First-principles data

- AlB4Sb5 (space group R3m): TM formation energy per atom 0.4 eV atom⁻¹
- YPtAu$_{2}$ (space group P4/mmm, No. 123): DFT-PBEsol formation energy per atom -0.7 eV atom⁻¹
- WPdSi2 (space group P4/mmm): PET-OMAD-S (machine-learned potential) formation energy per atom -0.3 eV atom⁻¹
- ScTa$_{3}$Zr$_{2}$ (space group P$\bar{6}$2m, No. 189): DFT (r2SCAN) formation energy per atom 0.3 eV atom⁻¹
- CaSnS$_{2}$ (space group P4/mmm, No. 123): PET-OMat-S (machine-learned potential) formation energy per atom -1.3 eV atom⁻¹
- RbCsI$_{2}$S$_{6}$ (space group Pm, No. 6): hybrid DFT (HSE06) formation energy per atom 0.0 eV atom⁻¹
- Ga4B2N4AsP (space group Cm): PET-MAD-S 1.6+D3(BJ) (machine-learned potential) formation energy per atom -0.5 eV atom⁻¹
- PtAu (space group P6$_{3}$/mmc, No. 194): MACE-MPA-0 (machine-learned potential) formation energy per atom 0.0 eV atom⁻¹
- Mg$_{2}$Cd$_{3}$Se$_{2}$S$_{3}$ (space group Cm, No. 8): DFT (r2SCAN) formation energy per atom -1.1 eV atom⁻¹
- Rb$_{2}$CdZnP$_{2}$ (space group P$\bar{6}$m2, No. 187): DFT (LDA) formation energy per atom -0.4 eV atom⁻¹
- wurtzite-derived Zn2SbN3 (space group Cmc21): r²SCAN+D3(BJ) (remark: doubtful: it includes the strain energy of another functional's geometry) formation energy per atom 0.0 eV atom⁻¹
- LuNbS2O2 (space group C2): r²SCAN+D3(BJ) (remark: doubtful: it includes the strain energy of another functional's geometry) formation energy per atom -2.4 eV atom⁻¹
- Sc$_{3}$Au$_{2}$Zn$_{3}$ (space group P$\bar{6}$2m, No. 189): hybrid DFT (HSE06) formation energy per atom -0.5 eV atom⁻¹
- RbLiH$_{2}$I$_{4}$ (space group I222, No. 23): hybrid DFT (HSE06) formation energy per atom -0.8 eV atom⁻¹
- SrNbO$_{3}$ (space group I4/mcm, No. 140): mBEEF (remark: doubtful: it includes the strain energy of another functional's geometry) formation energy per atom -3.1 eV atom⁻¹
- PbSiO$_{4}$ (space group P222$_{1}$, No. 17): DFT-PBEsol formation energy per atom -1.7 eV atom⁻¹
- Ba$_{3}$SrGe$_{2}$S$_{8}$ (space group Pm, No. 6): WC formation energy per atom -1.6 eV atom⁻¹
- W$_{3}$Te (space group Pm$\bar{3}$n, No. 223): DFT-PBEsol formation energy per atom 0.7 eV atom⁻¹
- Rb$_{2}$AuCl (space group R$\bar{3}$m, No. 166): DFT (r2SCAN) formation energy per atom -1.2 eV atom⁻¹
- GaAl$_{5}$P$_{5}$As (space group Cm, No. 8): OFR2 formation energy per atom -0.6 eV atom⁻¹
- HfSe2Cl2 (space group P-1): rVV10 formation energy per atom -1.4 eV atom⁻¹
- LiHF2 (space group R-3m): RPA@r²SCAN formation energy per atom -2.4 eV atom⁻¹; vs expt.: formation enthalpy = -945.3 kJ/mol (298 K)
- Li2CdSnTe3Se (space group Cm): AM05 (remark: doubtful: it includes the strain energy of another functional's geometry) formation energy per atom -0.6 eV atom⁻¹
- Zr$_{2}$Pd$_{3}$Si (space group R$\bar{3}$m, No. 166): DFT-PBEsol formation energy per atom -0.7 eV atom⁻¹
- Y3C (space group Immm): DFT (LDA) formation energy per atom -0.2 eV atom⁻¹
- Cd$_{3}$Zn$_{4}$Se$_{7}$ (space group R3, No. 146): DFT (LDA) (remark: doubtful: it includes the strain energy of another functional's geometry) formation energy per atom -0.6 eV atom⁻¹
- Cd$_{5}$Se$_{3}$Te$_{2}$ (space group R3m, No. 160): PET-OMAD-S (machine-learned potential) formation energy per atom -0.5 eV atom⁻¹
- BaCaF$_{2}$ (space group R$\bar{3}$m, No. 166): SOGGA formation energy per atom -2.9 eV atom⁻¹
- LaIr2B2N (space group I4/mmm): BLYP (remark: doubtful: it includes the strain energy of another functional's geometry) formation energy per atom -1.0 eV atom⁻¹
- MgYNS (space group P4/mmm): DFT-PBEsol formation energy per atom -1.5 eV atom⁻¹
- Ba$_{2}$GaSi$_{5}$In$_{2}$ (space group Amm2, No. 38): PET-OMat-S (machine-learned potential) formation energy per atom -0.1 eV atom⁻¹
- TiNb$_{5}$N$_{6}$ (space group P$\bar{6}$2m, No. 189): DFT-PBEsol formation energy per atom -1.4 eV atom⁻¹